MnS2 (P21/c) by r²SCAN → formation energy -0.55 eV/atom; vs experimental value: MnS2 (hauserite, Pa-3): formation enthalpy = -223.8 kJ/mol (298.15 K)
ScMnKS3 (Cmcm, #63) by r²SCAN → m_h* along b 1.9 m_e, hole eff. mass (c direction) 3.3 m_e, hole effective mass along [100] 10 m_e
Ba4Zn3Si (Pmm2) by r²SCAN → cell volume per atom 33.8 Å3/atom
ScPSe3S (P-1) by r2SCAN+rVV10 → in-plane electron effective mass 0.66 m_e, electron effective mass for density of states calculations 1.7 m_e, electron effective density of states (Nc) at 300 K 5.5e+19 cm^-3, gap to the next-higher conduction band 0.65 eV, hole eff. mass 1.7 m_e, hole mass m_h along the layers 1.5 m_e
ZnCa (Cmcm, #63) by r²SCAN → R at λ = 450 nm 65 %, R at λ = 550 nm 71 %, R at λ = 633 nm 76 %, R at λ = 650 nm 76 %
Gd2Ge2O7 (Fd-3m) by r²SCAN → V_zz at the Gd nucleus -25.9 ×10²¹ V/m², asymmetry parameter of the electric field gradient at Gd 0.00, absolute value of the nuclear quadrupole coupling constant of gadolinium 796 MHz, highest nuclear quadrupole resonance frequency of gadolinium 398 MHz, V_zz at the Ge nucleus 1.01 ×10²¹ V/m², asymmetry parameter of the electric field gradient at Ge 0.00
InMn2NaCl6 (C2/c, #15) by r2SCAN+U+rVV10 → formation energy -1.52 eV/atom
CsPuS2O8 (R-3, #148) by r2SCAN+U → absolute value of the nuclear quadrupole coupling constant of sulfur 4.76 MHz, highest nuclear quadrupole resonance frequency of sulfur 2.38 MHz